Calculated properties

| crystal | space group | functional | result |
|---|---|---|---|
| Na2BO3H | Pnma, No. 62 | r²SCAN | average phonon frequency of the Na atoms 193 cm-1; average phonon frequency of the H atoms 1665 cm-1; average phonon frequency of the B atoms 896 cm-1; average phonon frequency of the O atoms 461 cm-1 |
| Rb2TeSe4 | C2/m, No. 12 | r2SCAN+rVV10 | average phonon frequency of the Rb atoms 74 cm-1; average phonon frequency of the Te atoms 95 cm-1; average phonon frequency of the Se atoms 120 cm-1 |
| AlPtO4 | I41md, No. 109 | r²SCAN | average phonon frequency of the Pt atoms 217 cm-1; average phonon frequency of the Al atoms 384 cm-1; average phonon frequency of the O atoms 524 cm-1 |
| UNaI4Cl2 | C2, No. 5 | r2SCAN+U | mean vibrational frequency 96 cm-1; T_D derived from the average phonon frequency 184 K; max. phononic bandgap width 102 cm-1; vibrational energy at 0 K 17.8 meV per atom; gravimetric heat capacity at constant volume (298 K) 0.231 kJ/(kg K) |
| double perovskite TiZnGd2O6 | - | r²SCAN | average phonon frequency of the Gd atoms 127 cm-1; average phonon frequency of the Zn atoms 176 cm-1; average phonon frequency of the Ti atoms 318 cm-1; average phonon frequency of the O atoms 406 cm-1 |
| C15 Ni2Sc | - | r²SCAN | average phonon frequency of the Sc atoms 189 cm-1; average phonon frequency of the Ni atoms 192 cm-1 |
| Tl2TeI2Cl4 | I4/m | r2SCAN+rVV10 | average phonon frequency of the Tl atoms 33 cm-1; average phonon frequency of the Te atoms 132 cm-1; average phonon frequency of the I atoms 71 cm-1; average phonon frequency of the Cl atoms 136 cm-1 |
| Mn2BaSb2 | I4/mmm, No. 139 | r2SCAN+rVV10 | average phonon frequency of the Ba atoms 68 cm-1; average phonon frequency of the Mn atoms 157 cm-1; average phonon frequency of the Sb atoms 110 cm-1 |
| Cu3O2H2F4 | P21/c, No. 14 | r²SCAN | average phonon frequency of the Cu atoms 209 cm-1; average phonon frequency of the O atoms 498 cm-1; average phonon frequency of the H atoms 1684 cm-1; average phonon frequency of the F atoms 271 cm-1 |
| Sn2InBi3Se8 | C2/m, No. 12 | r2SCAN+rVV10 | average phonon frequency of the Bi atoms 74 cm-1; average phonon frequency of the In atoms 101 cm-1; average phonon frequency of the Sn atoms 84 cm-1; average phonon frequency of the Se atoms 123 cm-1 |
| SnY2Te4 | C2/m, No. 12 | r2SCAN+rVV10 | average phonon frequency of the Y atoms 127 cm-1; average phonon frequency of the Sn atoms 74 cm-1; average phonon frequency of the Te atoms 93 cm-1 |
| Ca10P6O24S | P-3, No. 147 | r²SCAN | average phonon frequency of the Ca atoms 207 cm-1; average phonon frequency of the P atoms 645 cm-1; average phonon frequency of the O atoms 494 cm-1; average phonon frequency of the S atoms 208 cm-1 |